Relaxed structures from a DFT study of interstitial Ni at the 30° Shockley partial in Ge (Fd-3m)

They can include metastable forms and reference structures, such as a clean host or a free molecule. Learned potentials proposed many of the starting structures, and made any amorphous part.

The defect in the dipole's cell (Ge576Ni, charge -1, net moment 0.4 μB), relaxed in r2SCAN:
577
Lattice="21.4749 -19.7064 0.976 20.3655 19.7064 -0.8394 0 0 16.0607" pbc="T T T"
Ge 12.516 9.424 -0.335
Ge 28.771 10.253 -0.28
Ge 17.225 6.144 -0.158
Ge 26.494 6.962 -0.192
Ge 26.472 9.412 -0.198
Ge 14.855 10.237 -0.208
Ge 14.884 12.707 -0.183
Ge 21.942 2.86 -0.053
Ge 17.279 3.686 -0.089
Ge 24.244 3.686 -0.083
Ge 24.188 6.14 -0.137
Ge 19.546 6.959 -0.131
Ge 19.527 9.417 -0.143
Ge 21.846 10.235 -0.142
Ge 21.855 12.693 -0.11
Ge 17.224 13.519 -0.117
Ge 24.17 13.514 -0.14
Ge 24.207 15.971 -0.072
Ge 17.283 15.981 -0.035
Ge 19.623 16.81 -0.015
Ge 19.744 -0.417 0.087
Ge 15.198 0.405 0.077
Ge 22.042 0.405 0.061
Ge 26.883 -2.855 0.248
Ge 12.934 -0.43 0.16
Ge 12.969 -2.9 0.29
Ge 29.337 -6.934 0.421
Ge 31.624 -3.577 0.405
Ge 10.747 -6.301 0.46
Ge 31.678 -6.073 0.538
Ge 10.74 -3.895 0.461
Ge 8.411 -7.023 0.585
Ge 6.142 -2.895 0.704
Ge 34.129 -2.859 0.909
Ge 6.201 -0.41 0.878
Ge 3.945 0.428 0.977
Ge 41.291 -0.424 1.113
Ge 39.005 0.418 1.174
Ge 4.23 2.887 1.196
Ge 34.384 -0.389 1.34
Ge 6.598 3.688 1.275
Ni 32.287 -1.462 1.419
Ge 6.647 6.155 1.364
Ge 34.568 3.766 1.486
Ge 34.586 6.206 1.536
Ge 8.996 6.943 1.578
Ge 11.347 10.275 1.642
Ge 32.264 2.994 1.703
Ge 29.958 7.009 1.67
Ge 29.944 9.448 1.695
Ge 9.599 -0.652 1.797
Ge 11.435 2.81 1.756
Ge 13.754 3.67 1.839
Ge 13.712 6.136 1.75
Ge 27.667 6.154 1.802
Ge 16.04 6.958 1.833
Ge 16.031 9.422 1.813
Ge 25.314 10.228 1.82
Ge 25.315 12.677 1.846
Ge 18.459 2.862 1.942
Ge 25.417 2.867 1.923
Ge 20.77 3.681 1.944
Ge 27.711 3.7 1.855
Ge 20.713 6.137 1.886
Ge 23.026 6.956 1.873
Ge 23.003 9.41 1.862
Ge 18.36 10.237 1.862
Ge 18.378 12.699 1.894
Ge 20.703 13.519 1.908
Ge 30.074 -0.385 1.986
Ge 25.552 0.411 2.012
Ge 20.756 15.978 1.984
Ge 23.077 16.808 1.961
Ge 16.285 -0.42 2.137
Ge 23.252 -0.417 2.057
Ge 11.748 0.384 2.141
Ge 18.585 0.408 2.092
Ge 18.762 -16.815 2.19
Ge 21.084 -15.986 2.168
Ge 21.138 -13.527 2.244
Ge 21.066 -3.69 2.205
Ge 16.419 -2.876 2.226
Ge 23.377 -2.872 2.209
Ge 16.527 -12.686 2.304
Ge 23.464 -12.708 2.259
Ge 16.525 -10.237 2.33
Ge 23.481 -10.246 2.29
Ge 18.836 -9.419 2.289
Ge 25.81 -9.43 2.339
Ge 18.812 -6.965 2.277
Ge 25.802 -6.965 2.318
Ge 14.172 -6.165 2.348
Ge 21.125 -6.146 2.265
Ge 14.127 -3.711 2.295
Ge 28.08 -3.667 2.302
Ge 28.132 -6.136 2.4
Ge 9.581 -3.009 2.435
Ge 30.419 -2.851 2.427
Ge 32.241 0.671 2.433
Ge 30.493 -10.276 2.507
Ge 11.895 -9.46 2.455
Ge 11.881 -7.021 2.48
Ge 32.854 -6.942 2.584
Ge 7.256 -6.217 2.612
Ge 7.277 -3.779 2.657
Ge 35.208 -6.172 2.802
Ge 7.575 0.376 2.801
Ge 35.272 -3.71 2.909
Ge 37.625 -2.894 2.967
Ge 2.83 -0.426 2.978
Ge 0.546 0.417 3.039
Ge 37.886 -0.432 3.178
Ge 35.631 0.423 3.305
Ge 7.799 2.826 3.263
Ge 35.698 2.903 3.453
Ge 10.175 6.08 3.622
Ge 33.431 7.012 3.564
Ge 10.169 3.584 3.69
Ge 31.103 3.878 3.684
Ge 31.096 6.286 3.687
Ge 12.51 6.939 3.73
Ge 12.516 9.424 3.682
Ge 28.789 10.236 3.733
Ge 26.505 6.968 3.819
Ge 26.478 9.418 3.815
Ge 14.856 10.234 3.813
Ge 14.883 12.703 3.846
Ge 14.949 2.854 3.89
Ge 28.874 2.881 3.855
Ge 17.271 3.678 3.928
Ge 24.252 3.684 3.929
Ge 17.218 6.138 3.859
Ge 24.199 6.139 3.876
Ge 19.54 6.956 3.885
Ge 19.526 9.415 3.871
Ge 21.846 10.235 3.873
Ge 21.862 12.694 3.902
Ge 17.22 13.518 3.908
Ge 24.18 13.515 3.872
Ge 24.227 15.974 3.938
Ge 28.915 0.406 3.995
Ge 21.95 2.862 3.96
Ge 17.282 15.98 3.997
Ge 19.615 16.808 4.012
Ge 19.793 -0.414 4.088
Ge 26.641 -0.414 4.072
Ge 15.072 0.402 4.125
Ge 22.091 0.408 4.062
Ge 22.217 -16.818 4.166
Ge 17.637 -15.975 4.225
Ge 24.556 -15.988 4.189
Ge 17.592 -3.695 4.232
Ge 24.557 -3.697 4.239
Ge 19.894 -2.87 4.202
Ge 12.765 -0.457 4.238
Ge 17.672 -13.52 4.292
Ge 24.618 -13.527 4.27
Ge 19.987 -12.7 4.262
Ge 26.957 -12.716 4.337
Ge 19.993 -10.242 4.292
Ge 15.367 -9.422 4.348
Ge 22.313 -9.426 4.295
Ge 15.345 -6.972 4.342
Ge 22.292 -6.968 4.281
Ge 24.613 -6.155 4.309
Ge 17.65 -6.149 4.286
Ge 12.97 -2.903 4.312
Ge 26.871 -2.861 4.276
Ge 13.068 -10.264 4.43
Ge 26.985 -10.246 4.361
Ge 29.335 -6.95 4.436
Ge 29.324 -9.433 4.486
Ge 10.699 -6.173 4.485
Ge 10.682 -3.71 4.493
Ge 31.695 -3.625 4.491
Ge 8.407 -7.023 4.601
Ge 31.677 -6.11 4.557
Ge 6.185 -2.925 4.709
Ge 6.399 -0.459 4.823
Ge 34.077 -2.863 4.892
Ge 4.097 0.407 4.941
Ge 32.294 0.642 4.973
Ge 41.229 -0.426 5.173
Ge 38.943 0.416 5.246
Ge 4.252 2.877 5.199
Ge 34.435 -0.427 5.267
Ge 6.612 3.678 5.27
Ge 6.656 6.148 5.369
Ge 34.584 3.786 5.481
Ge 34.59 6.22 5.55
Ge 32.289 3.002 5.605
Ge 9.001 6.938 5.59
Ge 29.953 7.014 5.734
Ge 29.943 9.451 5.736
Ge 11.348 10.263 5.665
Ge 11.403 2.792 5.786
Ge 13.7 6.123 5.771
Ge 27.661 6.156 5.822
Ge 16.031 9.412 5.83
Ge 25.313 10.224 5.835
Ge 30.252 -0.382 5.933
Ge 25.411 2.869 5.947
Ge 13.735 3.652 5.859
Ge 27.704 3.702 5.858
Ge 20.715 6.137 5.897
Ge 16.034 6.947 5.851
Ge 23.027 6.955 5.882
Ge 23.002 9.409 5.874
Ge 18.36 10.231 5.877
Ge 18.385 12.692 5.907
Ge 25.309 12.673 5.867
Ge 20.71 13.516 5.92
Ge 18.463 2.863 5.953
Ge 20.773 3.682 5.956
Ge 20.768 15.975 5.995
Ge 23.091 16.808 5.968
Ge 16.322 -0.421 6.101
Ge 23.221 -0.418 6.104
Ge 18.612 0.409 6.073
Ge 25.51 0.414 6.075
Ge 18.753 -16.817 6.216
Ge 21.077 -15.985 6.191
Ge 21.061 -3.691 6.223
Ge 16.423 -2.877 6.231
Ge 23.371 -2.873 6.225
Ge 21.132 -13.525 6.263
Ge 16.531 -12.681 6.314
Ge 23.458 -12.703 6.278
Ge 16.526 -10.233 6.345
Ge 23.48 -10.242 6.306
Ge 18.837 -9.417 6.306
Ge 18.81 -6.964 6.297
Ge 25.804 -6.962 6.332
Ge 21.122 -6.147 6.283
Ge 14.133 -3.715 6.315
Ge 28.099 -3.664 6.318
Ge 11.575 0.359 6.264
Ge 11.896 -9.464 6.442
Ge 25.81 -9.427 6.356
Ge 11.886 -7.027 6.443
Ge 14.177 -6.168 6.355
Ge 28.137 -6.135 6.411
Ge 30.434 -2.814 6.404
Ge 30.494 -10.282 6.523
Ge 32.843 -6.96 6.604
Ge 7.248 -6.224 6.633
Ge 9.548 -2.998 6.584
Ge 7.255 -3.787 6.705
Ge 35.187 -6.163 6.818
Ge 35.23 -3.691 6.917
Ge 2.9 -0.424 6.935
Ge 7.39 0.413 6.926
Ge 37.59 -2.887 6.986
Ge 0.614 0.417 7.009
Ge 37.745 -0.418 7.24
Ge 9.528 -0.646 7.26
Ge 7.762 2.847 7.297
Ge 35.443 0.448 7.36
Ge 35.654 2.915 7.472
Ge 10.166 6.083 7.643
Ge 33.43 7.016 7.581
Ge 10.151 3.59 7.713
Ge 31.151 3.706 7.692
Ge 31.137 6.167 7.697
Ge 12.505 6.936 7.749
Ge 12.517 9.418 7.7
Ge 28.771 10.253 7.749
Ge 26.494 6.962 7.835
Ge 26.472 9.412 7.831
Ge 14.856 10.234 7.824
Ge 14.884 12.704 7.849
Ge 29.058 0.447 7.945
Ge 14.964 2.853 7.901
Ge 28.864 2.894 7.865
Ge 17.279 3.684 7.941
Ge 24.242 3.688 7.946
Ge 17.226 6.142 7.873
Ge 24.188 6.141 7.893
Ge 19.547 6.958 7.9
Ge 19.528 9.416 7.887
Ge 21.847 10.234 7.889
Ge 21.857 12.692 7.92
Ge 17.224 13.517 7.914
Ge 24.171 13.514 7.89
Ge 21.941 2.861 7.977
Ge 17.284 15.978 7.997
Ge 24.209 15.97 7.959
Ge 19.623 16.809 8.017
Ge 19.742 -0.417 8.116
Ge 26.753 -0.411 8.054
Ge 15.198 0.405 8.106
Ge 22.039 0.405 8.089
Ge 22.233 -16.817 8.174
Ge 17.613 -15.983 8.244
Ge 24.57 -15.99 8.193
Ge 17.581 -3.693 8.249
Ge 24.561 -3.689 8.249
Ge 19.882 -2.871 8.217
Ge 12.933 -0.43 8.19
Ge 17.66 -13.524 8.309
Ge 24.625 -13.529 8.278
Ge 19.978 -12.704 8.28
Ge 26.965 -12.724 8.347
Ge 19.993 -10.245 8.308
Ge 22.312 -9.426 8.311
Ge 22.296 -6.966 8.295
Ge 17.638 -6.149 8.304
Ge 24.619 -6.149 8.322
Ge 12.969 -2.9 8.32
Ge 26.883 -2.864 8.285
Ge 26.986 -10.251 8.374
Ge 13.049 -10.244 8.448
Ge 15.36 -9.428 8.365
Ge 15.333 -6.977 8.36
Ge 29.323 -9.433 8.501
Ge 29.329 -6.949 8.452
Ge 10.747 -6.301 8.49
Ge 10.74 -3.895 8.491
Ge 31.67 -3.597 8.496
Ge 8.411 -7.023 8.614
Ge 31.665 -6.093 8.564
Ge 6.144 -2.895 8.735
Ge 34.041 -2.837 8.922
Ge 6.203 -0.411 8.908
Ge 3.948 0.428 9.005
Ge 41.295 -0.425 9.142
Ge 39.01 0.417 9.203
Ge 4.231 2.886 9.226
Ge 6.599 3.687 9.305
Ge 34.264 -0.386 9.379
Ge 6.647 6.154 9.395
Ge 34.561 3.769 9.524
Ge 34.583 6.208 9.568
Ge 8.996 6.94 9.61
Ge 32.257 2.999 9.745
Ge 29.955 7.014 9.702
Ge 29.942 9.452 9.726
Ge 11.347 10.269 9.676
Ge 9.599 -0.652 9.827
Ge 11.435 2.809 9.787
Ge 13.712 6.134 9.783
Ge 27.664 6.157 9.831
Ge 16.032 9.42 9.844
Ge 25.315 10.228 9.849
Ge 13.754 3.669 9.87
Ge 27.707 3.703 9.882
Ge 20.713 6.137 9.916
Ge 16.041 6.957 9.864
Ge 23.025 6.956 9.903
Ge 23.003 9.41 9.892
Ge 18.361 10.236 9.892
Ge 18.379 12.698 9.923
Ge 25.315 12.677 9.876
Ge 20.705 13.518 9.938
Ge 30.086 -0.392 10.037
Ge 25.542 0.412 10.04
Ge 18.458 2.862 9.972
Ge 25.414 2.868 9.952
Ge 20.769 3.681 9.974
Ge 20.757 15.977 10.014
Ge 23.079 16.807 9.991
Ge 23.244 -0.417 10.086
Ge 18.583 0.408 10.123
Ge 18.763 -16.817 10.22
Ge 21.085 -15.986 10.198
Ge 21.06 -3.691 10.233
Ge 23.369 -2.872 10.233
Ge 16.284 -0.42 10.167
Ge 11.748 0.383 10.172
Ge 21.137 -13.528 10.274
Ge 16.524 -12.686 10.335
Ge 23.463 -12.709 10.29
Ge 23.479 -10.247 10.321
Ge 18.835 -9.42 10.319
Ge 18.811 -6.965 10.307
Ge 25.797 -6.969 10.347
Ge 21.123 -6.147 10.294
Ge 14.127 -3.711 10.325
Ge 28.077 -3.679 10.336
Ge 16.419 -2.875 10.256
Ge 16.524 -10.237 10.361
Ge 25.808 -9.433 10.369
Ge 14.172 -6.164 10.378
Ge 28.125 -6.145 10.43
Ge 30.397 -2.819 10.42
Ge 32.237 0.641 10.381
Ge 30.493 -10.28 10.539
Ge 11.894 -9.457 10.486
Ge 11.881 -7.019 10.511
Ge 9.582 -3.009 10.466
Ge 32.844 -6.952 10.607
Ge 7.256 -6.218 10.643
Ge 7.279 -3.779 10.688
Ge 35.193 -6.166 10.821
Ge 7.575 0.376 10.832
Ge 35.239 -3.698 10.911
Ge 37.609 -2.896 10.99
Ge 2.835 -0.427 11.006
Ge 0.552 0.416 11.066
Ge 37.894 -0.437 11.204
Ge 35.637 0.401 11.3
Ge 7.799 2.825 11.294
Ge 35.697 2.886 11.477
Ge 33.427 7.014 11.595
Ge 10.169 3.583 11.721
Ge 31.096 3.885 11.718
Ge 10.175 6.08 11.654
Ge 31.091 6.292 11.72
Ge 12.516 9.424 11.714
Ge 12.51 6.939 11.762
Ge 26.503 6.97 11.848
Ge 26.478 9.42 11.845
Ge 14.854 10.239 11.839
Ge 28.788 10.237 11.765
Ge 14.949 2.854 11.921
Ge 28.865 2.893 11.885
Ge 17.218 6.138 11.89
Ge 24.198 6.141 11.906
Ge 19.541 6.956 11.916
Ge 19.527 9.416 11.901
Ge 21.846 10.236 11.903
Ge 14.879 12.71 11.866
Ge 21.862 12.695 11.933
Ge 17.218 13.519 11.934
Ge 24.18 13.515 11.902
Ge 28.897 0.423 12.015
Ge 21.948 2.862 11.99
Ge 17.272 3.678 11.96
Ge 24.25 3.686 11.959
Ge 17.273 15.98 12.021
Ge 24.228 15.974 11.968
Ge 19.61 16.808 12.037
Ge 19.79 -0.414 12.118
Ge 26.631 -0.412 12.098
Ge 22.087 0.408 12.092
Ge 22.219 -16.818 12.196
Ge 24.558 -15.988 12.219
Ge 19.893 -2.87 12.232
Ge 15.072 0.401 12.157
Ge 17.633 -15.98 12.253
Ge 17.67 -13.523 12.321
Ge 24.618 -13.527 12.3
Ge 19.985 -12.702 12.292
Ge 19.992 -10.244 12.323
Ge 22.311 -9.427 12.325
Ge 22.29 -6.969 12.311
Ge 24.611 -6.154 12.338
Ge 17.649 -6.149 12.317
Ge 17.592 -3.695 12.262
Ge 24.543 -3.697 12.262
Ge 12.971 -2.903 12.344
Ge 26.851 -2.861 12.293
Ge 12.765 -0.457 12.269
Ge 26.958 -12.715 12.368
Ge 26.985 -10.245 12.391
Ge 15.366 -9.421 12.379
Ge 15.344 -6.972 12.373
Ge 13.067 -10.262 12.46
Ge 29.324 -9.431 12.517
Ge 29.333 -6.948 12.465
Ge 10.699 -6.172 12.516
Ge 10.683 -3.709 12.524
Ge 31.673 -3.599 12.493
Ge 8.407 -7.022 12.633
Ge 31.671 -6.092 12.571
Ge 6.186 -2.925 12.74
Ge 34.061 -2.854 12.911
Ge 6.399 -0.459 12.854
Ge 32.305 0.634 12.949
Ge 4.097 0.408 12.972
Ge 41.237 -0.426 13.198
Ge 4.253 2.877 13.23
Ge 34.444 -0.424 13.277
Ge 38.954 0.414 13.269
Ge 6.613 3.679 13.3
Ge 6.656 6.149 13.399
Ge 34.584 3.779 13.504
Ge 32.29 2.987 13.622
Ge 34.59 6.215 13.576
Ge 9.001 6.94 13.62
Ge 11.344 10.275 13.692
Ge 11.403 2.792 13.817
Ge 13.701 6.124 13.802
Ge 29.953 7.016 13.768
Ge 29.943 9.453 13.769
Ge 30.253 -0.367 13.938
Ge 13.736 3.652 13.89
Ge 27.699 3.71 13.888
Ge 20.715 6.138 13.928
Ge 27.659 6.162 13.853
Ge 16.033 6.95 13.88
Ge 23.028 6.955 13.914
Ge 16.029 9.416 13.857
Ge 23.002 9.409 13.906
Ge 18.36 10.232 13.906
Ge 25.313 10.224 13.866
Ge 18.383 12.694 13.935
Ge 25.309 12.673 13.898
Ge 20.709 13.517 13.95
Ge 18.464 2.863 13.984
Ge 25.409 2.87 13.975
Ge 20.773 3.682 13.987
Ge 20.764 15.977 14.022
Ge 23.089 16.809 13.997
Ge 16.323 -0.422 14.132
Ge 23.218 -0.418 14.133
Ge 18.612 0.409 14.105
Ge 25.506 0.415 14.102
Ge 18.756 -16.818 14.242
Ge 21.079 -15.984 14.219
Ge 21.133 -13.525 14.293
Ge 16.53 -12.683 14.343
Ge 23.459 -12.703 14.308
Ge 23.48 -10.242 14.337
Ge 18.837 -9.418 14.336
Ge 18.81 -6.964 14.327
Ge 21.122 -6.147 14.313
Ge 14.134 -3.715 14.346
Ge 21.061 -3.691 14.254
Ge 28.069 -3.663 14.328
Ge 16.424 -2.877 14.263
Ge 23.371 -2.872 14.256
Ge 11.575 0.359 14.295
Ge 16.526 -10.234 14.375
Ge 25.81 -9.426 14.386
Ge 25.804 -6.961 14.362
Ge 14.178 -6.168 14.386
Ge 28.134 -6.132 14.439
Ge 30.386 -2.802 14.395
Ge 11.896 -9.463 14.473
Ge 11.886 -7.027 14.474
Ge 30.494 -10.279 14.553
Ge 32.84 -6.942 14.625
Ge 9.548 -2.998 14.615
Ge 7.248 -6.223 14.665
Ge 7.255 -3.787 14.736
Ge 35.187 -6.162 14.842
Ge 35.223 -3.693 14.923
Ge 37.588 -2.886 15.013
Ge 2.898 -0.423 14.966
Ge 0.612 0.417 15.04
Ge 7.389 0.414 14.957
Ge 9.527 -0.646 15.291
Ge 37.76 -0.417 15.258
Ge 7.762 2.848 15.327
Ge 35.465 0.45 15.356
Ge 35.663 2.916 15.494
Ge 33.433 7.012 15.609
Ge 10.151 3.591 15.743
Ge 31.152 3.695 15.711
Ge 10.166 6.084 15.673
Ge 31.141 6.16 15.726
Ge 12.504 6.94 15.777
Ge 14.965 2.853 15.932
Ge 28.86 2.9 15.891
Ge 29.06 0.457 15.955
Ge 26.757 -0.404 16.076
Ge 22.233 -16.817 16.205
Ge 24.57 -15.989 16.223
Ge 19.886 -2.871 16.25
Ge 17.618 -15.98 16.271
Ge 17.663 -13.522 16.338
Ge 24.626 -13.527 16.308
Ge 19.981 -12.702 16.309
Ge 19.994 -10.243 16.338
Ge 22.314 -9.424 16.342
Ge 22.298 -6.965 16.326
Ge 17.638 -6.149 16.334
Ge 17.584 -3.693 16.28
Ge 24.563 -3.687 16.282
Ge 26.966 -12.72 16.377
Ge 26.989 -10.247 16.404
Ge 15.36 -9.429 16.395
Ge 15.333 -6.978 16.391
Ge 24.621 -6.148 16.354
Ge 13.05 -10.247 16.477
Ge 29.327 -9.423 16.53
